Simulation summary

When Co at the [1-100](11-22) STGB in hcp Ru (tilt axis [1-100], boundary plane (11-22)) (solute at its minimum-energy site, area per solute 0.95 nm²) is calculated with r2SCAN, the shortest Co-Ru distance from the solute is 2.48 Å, the Bader charge of the Co solute is 0.20 e, the Hirshfeld magnetic moment of the Co solute is 1.65 μB and the Voronoi volume of the Co solute is 13.5 Å³.